Formula, Space group, System, Theory, Remark, Result
TiCoNiZn, F4̄3m, "neutral v_{Zn}, calculated in a cell of 32 atoms", DFT (PBEsol), -, DOS near EF (about ±0.4 eV) 0.738 states/eV per atom
CuAg₃P₄Se₄, Pm, -, PET-OMat-S (machine-learned potential), -, enthalpy of formation -0.1 eV per atom
Y4AsSe3, Pm-3m, "P substituting for Se, 1 in 12", r2SCAN meta-GGA, -, lattice constant a 5.770 angstrom; average distance from the dopant site to its 6 nearest neighbors 2.768 angstrom; volume change per atom -0.168 %
CdMg5Te6, Cm, -, SevenNet-l3i5+D3(BJ) (machine-learned potential), -, enthalpy of formation -0.7 eV per atom
U2N2Te, I4/mmm, "(101) surface, 3.7 Å film", PBEsol+D3(BJ)-ATM, -, magnetic moment per atom 0.8 μB/atom
Ta₃Cr, P4/mmm, "(110) slab, 8.9 Å slab", HSE06 hybrid DFT, -, DOS near EF (about ±0.2 eV) 0.631 states/eV per atom
carbon nitride imide (HC₂N₃), -, "neutral Liᵢ, 72-site supercell, all Δμ = 0 relative to the elemental phases", DFT (PBEsol), -, formation energy E_f 2.9 eV
MgCd₂Se₂Te, Cmc2₁, -, r2SCAN meta-GGA, -, cell volume per atom 30 Å^3/atom
vacancy-ordered double perovskite Rb₂ZrCl₆, -, "(111) slab, 17.5 Å slab", HSE06 hybrid DFT, -, calculated minimum direct band gap 5.059 eV
HfZrIr₂Sn₂, Pmn2₁, -, SCAN, doubtful: it includes the strain energy of another functional's geometry, enthalpy of formation -0.7 eV per atom
Ag₂Se, Pnma, "(010) slab, 4.8 Å slab", HISS+SOC, doubtful: it includes the strain energy of another functional's geometry, specific surface energy 0.2 J/m²
CaPd₂In₇, I4/mmm, -, DFT (PBEsol), -, lowest optical phonon frequency at Γ (imaginary shown as negative) 49.16 cm-1
SrCaAuN, Cmcm, "(110) slab, 10.8 Å slab", HSE06 hybrid DFT, doubtful: it includes the strain energy of another functional's geometry, specific surface energy 1.0 J/m²
TaNb₂Ge₆, C222, "Zr_{Ta}, 1 out of 4", DFT (PBEsol), -, DOS near EF (about ±0.4 eV) 0.338 states/eV per atom
ordered Cd₀.₇₅Zn₀.₂₅S, P3m1, "Ga_{Zn} (site 1 of 2), 1 out of 6", DFT-LDA, doubtful: it includes the strain energy of another functional's geometry, substitutional energy 1.1 eV
ordered In₀.₇₅Al₀.₂₅As, R3̄m, "Sn_{In} (site 2 of 2), 1 out of 12", SevenNet-l3i5 (machine-learned potential), -, substitutional energy 0.0 eV
TaAl₂, Pnma, "Zr_{Ta}, 1 out of 8", HSE12s, -, DOS near EF (about ±0.4 eV) 0.309 states/eV per atom
PdAuIn₂, P3̄m1, -, MACE-MPA-0 (machine-learned potential), without LO-TO splitting, top zone-centre optical mode 159 cm-1
Sn₂Mo₂S₇Te, Cm, "Ta_{Mo}, 1 out of 6", r2SCAN+D3(BJ), doubtful: it includes the strain energy of another functional's geometry, substitutional energy -1.2 eV
MoCr, Pm3̄m, -, DFT (PBEsol), -, enthalpy of formation 0.1 eV per atom
LaBiO4, C2/c, -, HSE06+BSE, doubtful, EB of the lowest-lying direct exciton 0.416 eV
TaPt₂Se₅Te, Cm, -, rev-vdW-DF2, -, DOS near EF (about ±0.4 eV) 0.302 states/eV per atom
Ca₄Au₂Ge, R3̄m, -, HSE06 hybrid DFT, -, DOS near EF (about ±0.2 eV) 0.254 states/eV per atom
Zr2PdNiCu2Ga2, P-4m2, "neutral Zr vacancy, 32-atom cell", r2SCAN meta-GGA, -, DOS near EF (about ±0.4 eV) 0.457 states/eV per atom